Calculated properties

r²SCAN gives an In atom (bonded to 4 O; to 5 O without the defect; 1.73 Å from the defect) at an O vacancy with one H 3.7 Å away (charge -1; as H on metal; the missing O was bonded to 1 In and 2 Zn; the metals nearest to the vacant site are In at 1.7 Å, Zn at 1.8 Å, Zn at 1.9 Å, Zn at 2.5 Å and Zn at 3.2 Å) in low-density amorphous InGaZnO4 (5.24 g/cm³) (remark: such values missed their lab check, which had only other elements; a learned potential made the glass; metals trap two of the electrons, and in HSE06 such forms are almost never as stable as charge +1) a C_Q (e²qQ/h) of ¹¹⁵In of 335 MHz and an EFG asymmetry parameter η of 0.20. HSE06 on r2SCAN geometries predicts that an In atom (bonded to 6 O; 3.17 Å from the defect) at interstitial H (charge -1; as a hydroxyl; nearest metals Ga at 2.5 Å, In at 2.7 Å, In at 2.9 Å, In at 2.9 Å and In at 2.9 Å) in a-In–Ga–Zn–O with cation ratio In:Ga:Zn = 10:1:1 (remark: such values missed their lab check, which had only other elements; a learned potential made the glass; metals trap two of the electrons, and in HSE06 such forms are almost never as stable as charge +1) has a C_Q (e²qQ/h) of ¹¹⁵In of -346 MHz. LAK on r2SCAN geometries predicts that an In atom (bonded to 6 O; 3.22 Å from the defect) at an O vacancy (charge +2; the missing O was bonded to 2 In and 1 Ga; nearest metals Ga at 1.9 Å, In at 2.5 Å, In at 2.8 Å, In at 3.2 Å and In at 3.6 Å) in amorphous ternary oxide containing indium and gallium in a mole ratio of 2 to 1 (remark: such values missed their lab check, which had only other elements; a learned potential made the glass; includes a lasting rearrangement of the glass) has a C_Q (e²qQ/h) of ¹¹⁵In of 167 MHz. r²SCAN predicts that an In atom (neighbours O at 2.06, 2.07, 2.24, 2.25 and 2.42 Å; H at 1.95 Å; nearest metal In at 3.12 Å; 1.95 Å from the defect) at an O vacancy holding two H (charge +2; as one H on metal and a hydroxyl; the missing O was bonded to 2 In and 2 Zn; nearest metals In at 2.1 Å, In at 2.2 Å, Zn at 2.6 Å, Zn at 3.1 Å and Zn at 3.2 Å) in amorphous In-Ga-Zn oxide (In:Ga:Zn = 2:1:3) (remark: such values missed their lab check, which had only other elements; a learned potential made the glass) has a C_Q (e²qQ/h) of ¹¹⁵In of 277 MHz and an EFG asymmetry parameter η of 0.26. r²SCAN predicts that an In atom (bonded to 5 O; 2.74 Å from the defect) at an O vacancy holding two H (charge 0; as one H on metal and a hydroxyl; the missing O was bonded to 2 In and 1 Ga; nearest metals Ga at 1.9 Å, In at 2.3 Å, In at 2.5 Å, Zn at 3.2 Å and Zn at 3.8 Å) in a-In–Ga–Zn–O with cation ratio In:Ga:Zn = 5:1:6 (remark: such values missed their lab check, which had only other elements; a learned potential made the glass; it may ionize in a larger cell) has a C_Q (e²qQ/h) of ¹¹⁵In of 185 MHz and an EFG asymmetry parameter η of 0.74. LAK on r2SCAN geometries gives an In atom (bonded to 5 O at 2.04 to 2.27 Å) in a-In–Ga–Zn–O with cation ratio In:Ga:Zn = 1:4:1 (defect-free, melt-quenched sample 7) (remark: such values missed their lab check, which had only other elements; a learned potential made the glass; the sign means little, as η is near 1) a C_Q (e²qQ/h) of ¹¹⁵In of -104 MHz. r²SCAN predicts that an In atom (bonded to 6 O; 2.89 Å from the defect) at interstitial H (charge -1; as a hydroxyl; nearest metals In at 2.6 Å, In at 2.7 Å, In at 2.7 Å, In at 2.9 Å and In at 2.9 Å) in amorphous-phase In2O3 (remark: such values missed their lab check, which had only other elements; a learned potential made the glass; metals trap two of the electrons, and in HSE06 such forms are almost never as stable as charge +1; includes a lasting rearrangement of the glass) has a C_Q (e²qQ/h) of ¹¹⁵In of -251 MHz and an EFG asymmetry parameter η of 0.62. LAK on r2SCAN geometries predicts that an In atom (bonded to 6 O at 2.07 to 2.36 Å) in amorphous ternary oxide containing indium and gallium in a mole ratio of 3 to 1 (defect-free, melt-quenched sample 8) (remark: such values missed their lab check, which had only other elements; a learned potential made the glass) has a C_Q (e²qQ/h) of ¹¹⁵In of 246 MHz. r²SCAN predicts that an In atom (bonded to 5 O and 1 H; to 5 O without the defect; 2.26 Å from the defect) at interstitial H (charge -1; as H on metal; nearest metals Zn at 1.7 Å, In at 1.9 Å, In at 2.3 Å, In at 3.1 Å and In at 3.4 Å) in amorphous ternary oxide containing indium and zinc in a mole ratio of 5 to 1 (remark: such values missed their lab check, which had only other elements; a learned potential made the glass; usually not the lowest form at this charge) has a C_Q (e²qQ/h) of ¹¹⁵In of 192 MHz and an EFG asymmetry parameter η of 0.27. r²SCAN predicts that an In atom (bonded to 6 O; 2.88 Å from the defect) at interstitial H (charge +1; as a hydroxyl; nearest metals Ga at 2.3 Å, In at 2.4 Å, In at 2.6 Å, Ga at 2.7 Å and In at 2.9 Å) in amorphous In-Ga oxide (In:Ga = 1:2) (remark: such values missed their lab check, which had only other elements; a learned potential made the glass) has a C_Q (e²qQ/h) of ¹¹⁵In of -102 MHz and an EFG asymmetry parameter η of 0.20. r2SCAN with semicore states predicts that an In atom (bonded to 5 O at 2.07 to 2.30 Å) in amorphous ternary oxide containing indium and zinc in a mole ratio of 2 to 1 (defect-free, melt-quenched sample 4) (remark: such values missed their lab check, which had only other elements; a learned potential made the glass) has a C_Q (e²qQ/h) of ¹¹⁵In of 120 MHz. LAK on r2SCAN geometries gives an In atom (bonded to 6 O; to 5 O without the defect; 3.83 Å from the defect) at an O vacancy (charge +2; the missing O was bonded to 1 In and 2 Ga; nearest metals In at 2.0 Å, Ga at 2.3 Å, Ga at 2.5 Å, Ga at 3.5 Å and Ga at 3.7 Å) in a-In–Ga–Zn–O with cation ratio In:Ga:Zn = 2:3:1 (remark: such values missed their lab check, which had only other elements; a learned potential made the glass; includes a lasting rearrangement of the glass) a C_Q (e²qQ/h) of ¹¹⁵In of -219 MHz. LAK on r2SCAN geometries predicts that an In atom (bonded to 6 O; to 7 O without the defect; 2.66 Å from the defect) at an O vacancy (charge 0; the missing O was bonded to 4 In; nearest metals In at 1.6 Å, In at 1.9 Å, In at 2.0 Å, In at 2.7 Å and In at 3.6 Å) in amorphous In-Ga-Zn oxide (In:Ga:Zn = 4:1:1) (remark: such values missed their lab check, which had only other elements; a learned potential made the glass) has a C_Q (e²qQ/h) of ¹¹⁵In of 131 MHz. HSE06 on r2SCAN geometries predicts that an In atom (bonded to 4 O; 3.95 Å from the defect) at interstitial H (charge -1; as H on metal; nearest metals Zn at 1.6 Å, Zn at 1.9 Å, In at 2.2 Å, Zn at 3.0 Å and Zn at 3.1 Å) in amorphous ternary oxide containing indium and zinc in a mole ratio of 1 to 3 (remark: such values missed their lab check, which had only other elements; a learned potential made the glass; usually not the lowest form at this charge; the sign means little, as η is near 1) has a C_Q (e²qQ/h) of ¹¹⁵In of 200 MHz. r2SCAN with semicore states predicts that an In atom (bonded to 5 O at 2.06 to 2.27 Å) in a-In–Ga–Zn–O with cation ratio In:Ga:Zn = 1:1:4 (defect-free, melt-quenched sample 6) (remark: such values missed their lab check, which had only other elements; a learned potential made the glass) has a C_Q (e²qQ/h) of ¹¹⁵In of -316 MHz. LAK on r2SCAN geometries gives an In atom (bonded to 6 O; 2.52 Å from the defect) at an O vacancy with one H 2.2 Å away (charge -1; as H on metal; the missing O was bonded to 2 In and 2 Ga; the metals nearest to the vacant site are In at 1.5 Å, Zn at 1.7 Å, In at 2.3 Å, Ga at 2.8 Å and Ga at 3.7 Å) in a-In–Ga–Zn–O with cation ratio In:Ga:Zn = 4:2:3 (remark: such values missed their lab check, which had only other elements; a learned potential made the glass; metals trap two of the electrons, and in HSE06 such forms are almost never as stable as charge +1) a C_Q (e²qQ/h) of ¹¹⁵In of -138 MHz. r²SCAN gives an In atom (bonded to 5 O; 3.42 Å from the defect) at two interstitial H from a split H2 (charge 0; as one H on metal and a hydroxyl; the metals nearest to either H are Zn at 1.7 Å, Zn at 2.0 Å, In at 2.5 Å, In at 2.6 Å and In at 2.6 Å) in a-In–Ga–Zn–O with cation ratio In:Ga:Zn = 5:1:3 (remark: such values missed their lab check, which had only other elements; a learned potential made the glass) a C_Q (e²qQ/h) of ¹¹⁵In of -334 MHz and an EFG asymmetry parameter η of 0.66. HSE06 on r2SCAN geometries predicts that an In atom (bonded to 5 O; 2.85 Å from the defect) at interstitial H (charge -1; as a hydroxyl; nearest metals Zn at 2.5 Å, In at 2.8 Å, In at 3.0 Å, In at 3.1 Å and Zn at 3.2 Å) in amorphous In-Ga-Zn oxide (In:Ga:Zn = 2:1:2) (remark: such values missed their lab check, which had only other elements; a learned potential made the glass; metals trap two of the electrons, and in HSE06 such forms are almost never as stable as charge +1) has a C_Q (e²qQ/h) of ¹¹⁵In of -270 MHz. HSE06 on r2SCAN geometries predicts that an In atom (bonded to 5 O and 1 H; to 6 O without the defect; 1.85 Å from the defect) at an O vacancy with one H 2.3 Å away (charge -1; as H on metal; the missing O was bonded to 1 In, 2 Ga and 1 Zn; the metals nearest to the vacant site are Ga at 1.6 Å, In at 1.7 Å, Ga at 2.5 Å, Zn at 2.6 Å and In at 3.7 Å) in amorphous In-Ga-Zn oxide (In:Ga:Zn = 1:2:1) (remark: such values missed their lab check, which had only other elements; a learned potential made the glass; metals trap two of the electrons, and in HSE06 such forms are almost never as stable as charge +1) has a C_Q (e²qQ/h) of ¹¹⁵In of 300 MHz. r²SCAN gives an In atom (bonded to 5 O; to 6 O without the defect; 3.87 Å from the defect) at an O vacancy holding one H (charge -1; as H on metal; the missing O was bonded to 1 In, 1 Ga and 2 Zn; nearest metals Ga at 1.8 Å, Zn at 2.1 Å, In at 2.4 Å, Zn at 2.7 Å and Ga at 3.2 Å) in a-In–Ga–Zn–O with cation ratio In:Ga:Zn = 3:2:1 (remark: such values missed their lab check, which had only other elements; a learned potential made the glass; it may ionize in a larger cell; metals trap two of the electrons, and in HSE06 such forms are almost never as stable as charge +1) a C_Q (e²qQ/h) of ¹¹⁵In of 203 MHz and an EFG asymmetry parameter η of 0.76. r²SCAN predicts that an In atom (bonded to 5 O; 3.72 Å from the defect) at an O vacancy holding one H (charge +1; as H on metal; the missing O was bonded to 3 Ga; nearest metals Ga at 2.0 Å, Ga at 2.1 Å, Ga at 2.2 Å, In at 3.5 Å and In at 3.7 Å) in amorphous ternary oxide containing indium and gallium in a mole ratio of 1 to 5 (remark: such values missed their lab check, which had only other elements; a learned potential made the glass) has a C_Q (e²qQ/h) of ¹¹⁵In of -292 MHz and an EFG asymmetry parameter η of 0.81. HSE06 on r2SCAN geometries predicts that an In atom (bonded to 5 O; 3.93 Å from the defect) at interstitial H (charge -1; as H on metal; nearest metals Zn at 1.7 Å, Zn at 1.8 Å, In at 2.9 Å, Zn at 3.0 Å and Zn at 3.2 Å) in amorphous ternary oxide containing indium and zinc in a mole ratio of 1 to 2 (remark: such values missed their lab check, which had only other elements; a learned potential made the glass; usually not the lowest form at this charge; the sign means little, as η is near 1) has a C_Q (e²qQ/h) of ¹¹⁵In of -156 MHz.